We ran hybrid DFT (HSE06) on antifluorite Li2S [Fm-3m] and found that its calculated minimum vertical band gap is 5.305 eV.
We ran hybrid DFT (HSE06) on Ga$_{4}$P$_{3}$As [Amm2, orthorhombic] and found that its calculated minimum vertical band gap is 2.005 eV.